optB86b-vdW+U predicts that triclinic ordered LiIn0.5Al0.5S0.5Se1.5 [No. 1] has a calculated smallest direct gap of 2.337 eV.

optB88-vdW gives monoclinic C31H19N3 [No. 9] (-1.5% biaxial strain in the (001) plane) a calculated smallest direct gap of 2.255 eV.

DFT-HSE06 predicts that monoclinic CdGeI4 [No. 12] (at 2 GPa) has a calculated smallest direct gap of 2.735 eV.

DFT-HSE06 predicts that tetragonal ordered MgSn0.5Si0.5As2 [No. 82] has a calculated smallest direct gap of 1.911 eV and a median energy of the optical transitions of 4.768 eV.

mBEEF predicts that trigonal AlAsSiS [No. 156] has a calculated smallest direct gap of 2.560 eV.

r²SCAN+D3(BJ) gives monoclinic SnBr2I2 [No. 15] (at 1.5 GPa) a calculated smallest direct gap of 2.269 eV.

vdW-DF predicts that rhombohedral GaAl3BP5 [No. 160] has a calculated smallest direct gap of 1.164 eV.

HLE17 predicts that rhombohedral ZrTeFI [No. 160] has a calculated smallest direct gap of 1.087 eV.